Calculated properties

Ca3Mg4Ge4 (C2/m), neutral Ca vacancy (13-fold site), 33-atom cell by HSEsol => D(E) averaged from about 0.4 eV below to about 0.4 eV above E_F 0.149 states/eV per atom